DFT results

1. L11 CoPt in R-3m: r²SCAN (remark: doubtful: it includes the strain energy of another functional's geometry) energy relative to the CsCl-type phase -44.33 meV atom⁻¹